- bare (001) face of tetragonal-phase SrTiO₃, terminated by a TiO₂ plane, etch step *Ti + *OH + HBr(g) → *Ti-Br + H2O(g) (HBr turning OH into H2O, with its Br going to Ti; once the site has reacted with 1 HBr), 1.21 nm² supercell: HSE06-D3(BJ)//r2SCAN+rVV10 (remark: not checked against measurements; the reference surface relaxed to a lower form) ΔE_rxn (separated reactants → separated products) -0.47 eV, final-state energy before desorption, relative to the separated reactants -1.25 eV, ΔE_des of the gaseous product 0.78 eV
- otherwise clean Si(001)-2×1, with its top layer of Ge, reaction In(CH3)2* → InCH3* + CH3* (decomposition of an adsorbed fragment; the group's CH3 moves to a surface Ge atom that is three or more bonds from its site, and its In atom bonds to a surface Ge atom that is two bonds from its site) at the two atoms of one dimer (Ge-In(CH3)2 and Ge-CH3), 2.36 nm² cell: r2SCAN+rVV10 (remark: not checked against measurements) ΔEr to the product at the lowest-energy site found -0.92 eV
- c-[C(CH₂CH₃)(O)CCHCHCH]* + O* → c-[C(CH₂CH₃)(O)CCCHCH]* + OH* on Ru(10-15): r2SCAN+rVV10//rev-vdW-DF2 (remark: not checked against measurements) surface reaction energy ΔE, each adsorbate in its own cell 0.17 eV
- a-TiO₂ with an OH site density of 4.1 sites/nm², reaction [C4H9S]* + HfCl4 → Cl* + [C4H9S]HfCl3 at a full inhibitor layer of butanethiol (bound by BuSH + OH* → C4H9S* + H2O; 2.7 per nm²), surface cell area 1.46 nm²: r2SCAN+rVV10 (remark: not checked against measurements; in the adsorbed product the ligand only bridges to the surface; one patch of a glass that a learned potential made) reaction energy to the adsorbed products, relative to the separated reactants -1.36 eV
- the reaction cyclo[C(CH2CH3)CH2CH2CH2CHCH]* → cyclo[C(CH2CH3)CH2CH2CHCHCH]* + H* on Mo(321): r2SCAN+rVV10//rev-vdW-DF2 (remark: not checked against measurements) surface reaction energy ΔE, each adsorbate in its own cell -0.56 eV
- the reaction Rh(MeCp)(chd)* → Rh(cyclo[CH2CHCHCHCHCH])(MeCp)* + H* on Rh(111), chd: 1,3-cyclohexadiene: optB88-vdW//rev-vdW-DF2 (remark: this method puts whole depositions too far uphill) surface reaction energy ΔE, each adsorbate in its own cell -2.24 eV
- amorphous SiO₂ surface bearing 4.1 OH groups per nm², reaction O-H* + O-AlCl2* → (O)2AlCl* + HCl (later ligand exchange; following O-H* + AlCl3 → O-AlCl2* + HCl; the grafted Al is bonded to one O and one OH of the surface), 1.45 nm² supercell: ωB97M-V//r2SCAN+rVV10 with a CCSD(T) cluster correction (remark: not checked against measurements; one patch of a glass that a learned potential made; other bonds change too) energy of reaction to the separated products 1.78 eV, reaction energy to the adsorbed products, before desorption 1.06 eV, energy of desorption of the gaseous product 0.72 eV
- dissociation of MoO₂(NH₂)Cl₂* into MoO₂Cl₂* and NH₂* on Mo/N-terminated β-Mo₂N(001): optB88-vdW//rev-vdW-DF2 (remark: this method puts whole depositions too far uphill) surface reaction energy ΔE, each adsorbate in its own cell -0.70 eV
- dissociation of adsorbed Al(CH₂CHCH₂)I₂ into adsorbed Al(CH₂CHCH₂)I and I on the Al/Ir-terminated IrAl(110) surface: RPBE//rev-vdW-DF2 (remark: this method puts whole depositions too far uphill) surface reaction energy ΔE, each adsorbate in its own cell -0.24 eV
- amorphous Si3N4 with 4.3 NH2 and 4.3 NH per nm², reaction N-H* + B2H6 → N-B2H5* + H2, 1.16 nm² cell: ωB97M-V//r2SCAN+rVV10 (remark: not checked against measurements; its edge-sharing tetrahedra may be unusually reactive; one patch of a glass that a learned potential made; other bonds change too; the slab has a lower form) reaction energy to the adsorbed products, relative to the separated reactants -0.76 eV, ΔE_rxn (separated reactants → separated products) -0.68 eV, energy required to desorb the gaseous product 0.08 eV
- monoclinic HfO₂(001) after amination, with 3.8 bridging NH₂ and 3.8 bridging OH per nm², etch step *Hf + *OH + HF(g) → *Hf-F + H2O(g) (HF turning OH into H2O), 1.06 nm² supercell: HSE06-D3(BJ)//r2SCAN+rVV10 (remark: not checked against measurements; other bonds change too; the surface is metastable, as it has a lower form) ΔE_rxn (separated reactants → separated products) -0.25 eV, final-state energy before desorption, relative to the separated reactants -0.61 eV, ΔE_des of the gaseous product 0.35 eV
- bond-breaking step Al(N(CH₃)₂)F₂_ads → Al(N(CH₃)₂)F_ads + F_ads on the Al/Co-terminated CoAl(110) slab: RPBE//rev-vdW-DF2 (remark: this method puts whole depositions too far uphill) surface reaction energy ΔE, each adsorbate in its own cell 0.63 eV
- the reaction cyclo[CH(Si)CHCHCHCH]* → (Cp)* + Si* on Si-terminated TiSi(210) (axes b < c < a): rev-vdW-DF2 (remark: not checked against measurements) surface reaction energy ΔE, each adsorbate in its own cell -0.67 eV
- the reaction PH2* → PH* + H* on Si-terminated PtSi(011) (axes b < a < c): RPBE//rev-vdW-DF2 (remark: not checked against measurements) surface reaction energy ΔE, each adsorbate in its own cell -0.10 eV
- elementary step NH₃(ads) + Cl(ads) → NH₂(ads) + HCl(ads) on θ-CuAl₂(001) with Al termination: r2SCAN+rVV10//rev-vdW-DF2 (remark: not checked against measurements) surface reaction energy ΔE, each adsorbate in its own cell 0.93 eV
- CHNH₂(ads) → CHNH(ads) + H(ads) on NiSi(010) (Ni/Si termination, b < a < c): optB88-vdW//rev-vdW-DF2 (remark: not checked against measurements) surface reaction energy ΔE, each adsorbate in its own cell -0.19 eV
- *AlBrCl₃ → *AlBrCl₂ + *Cl on Al₃Ta(110) (Al-terminated): r2SCAN+rVV10//rev-vdW-DF2 (remark: this method puts whole depositions too far uphill) surface reaction energy ΔE, each adsorbate in its own cell -0.20 eV
- bare W(110) surface, reaction HfCl4 → HfCl3* + Cl* at a full inhibitor layer of (dimethylamino)dimethyl(octyl)silane (bound by SiMe2(nOct)(NMe2) → SiC11H26N* + CH3*; 1.3 per nm²), surface cell area 1.48 nm²: optB88-vdW//r2SCAN+rVV10 (remark: not checked against measurements) reaction energy to the adsorbed products, relative to the separated reactants -1.41 eV
- reaction SiI₃* → SiI₂* + I* on Ru/Si-terminated CsCl-type RuSi(110): r2SCAN+rVV10//rev-vdW-DF2 (remark: not checked against measurements) surface reaction energy ΔE, each adsorbate in its own cell 0.16 eV
- scission of surface-bound CH₂N(CH₂)NH₂ into surface-bound CH₂NCH₂ and NH₂ on Ir(111): r2SCAN+rVV10//rev-vdW-DF2 (remark: not checked against measurements) surface reaction energy ΔE, each adsorbate in its own cell -0.68 eV
- TaNI₂(ads) → TaNI(ads) + I(ads) on ε-TaN(10-11) (N termination): RPBE//rev-vdW-DF2 (remark: this method puts whole depositions too far uphill) surface reaction energy ΔE, each adsorbate in its own cell -0.15 eV
- dissociation of adsorbed RhF₃ into adsorbed RhF₂ and F on the Al/Rh-terminated RhAl(110) surface: r2SCAN+rVV10//rev-vdW-DF2 (remark: this method puts whole depositions too far uphill) surface reaction energy ΔE, each adsorbate in its own cell -0.85 eV
- CH₃CH₂CH₂CH₂* dissociation into CH₃CH₂CH₂CH* and H* on the Si-terminated C49-TiSi₂(021) surface (a < c < b): rev-vdW-DF2 (remark: not checked against measurements) surface reaction energy ΔE, each adsorbate in its own cell 0.47 eV
- amorphous MgSiO3, reaction Si-O + HF → Si-F + H-O of one molecule with one Si-O bond, at one 1.65 Å bond picked for a low transition state, with the attacked Si bonded to 4 O, and the leaving O to 1 Si and 2 Mg at angles of 93° and 113° to the bond: rev-vdW-DF2 on r2SCAN+rVV10 geometries (remark: the same calculation in r2SCAN+rVV10 missed its lab check on reaction energies; a learned potential made the glass; other bonds change too; the search is unsure in glasses with a metal; the molecule splits at another bond first) reaction energy relative to the gas-phase molecule and the pristine glass (negative = exothermic) -0.54 eV